Simulation summary

| Crystal | Space group | Theory | Remark | Formation enthalpy [eV per atom] |
|---|---|---|---|---|
| CaC4O4 | I4_1/amd | BEEF-vdW | - | -1.27 |
| In5GaP5As | Pmm2 | DFT (LDA) | doubtful: it includes the strain energy of another functional's geometry | -0.23 |